{"formula": "orthorhombic Al1 Ba2 Sb1 Te5", "sg": "Cmc2_1", "xc": "r2SCAN+rVV10", "mean electron effective mass [m_e]": 0.40}
{"formula": "monoclinic Br8 Ca3 Tl2", "sg": "C2/m", "xc": "r2SCAN+rVV10", "mean electron effective mass [m_e]": 0.72}
{"formula": "triclinic Ag1 O14 P4 V2", "sg": "P-1", "xc": "r2SCAN+U", "mean electron effective mass [m_e]": 8.50}
{"formula": "rhombohedral Ca6 N2 Se3", "sg": "R-3c", "xc": "r²SCAN", "mean electron effective mass [m_e]": 0.33}